Calculated properties

According to r2SCAN, Bi1 Mg1 O6 Sc2 [R3] has an ab-plane effective electron mass of 4.4 m₀ and an electron effective mass along [001] of 33 m₀.
According to r2SCAN+U+rVV10, Cl8 Mg3 Ni1 [R-3m] has an ab-plane effective electron mass of 4.4 m₀ and an electron effective mass along [001] of 6.7 m₀.
At the r2SCAN+U level, huntite-type TbFe3(BO3)4 shows an ab-plane effective electron mass of 30 m₀ and an electron effective mass along [001] of 28 m₀.
At the r2SCAN level, Al1 B1 Li2 O4 [P21/c] shows an electron effective mass along a direction 10° from [10−1] of 0.51 m₀, a m_e*[010] of 0.60 m₀ and an electron effective mass along a direction 17° from [101] of 0.65 m₀.